Simulation summary

amorphous InGaZnO$_{4}$ cooled from the melt at 3 K/ps, Ga atom (bonded to 4 O; to 5 O without the defect; 2.38 Å from the defect) at an O vacancy (charge 0; the missing O was bonded to 1 In and 2 Ga; nearest metals Ga at 1.7 Å, In at 1.9 Å, Ga at 2.4 Å, In at 3.3 Å and Ga at 3.4 Å) by DFT (r2SCAN) (remark: such values missed their lab check; a learned potential made the glass) => ⁷¹Ga C_Q -22.6 MHz, η (EFG) 0.67